First-principles data

| Compound | Symmetry | Theory | Result |
|---|---|---|---|
| AgTl₂GeCl₅ | Cmc2₁, #36 | r2SCAN+rVV10 | volume 27.0 Å³/atom |
| IrRh₄La₂Sb₃ | P4̄m2, #115 | r2SCAN | formation energy -0.78 eV/atom |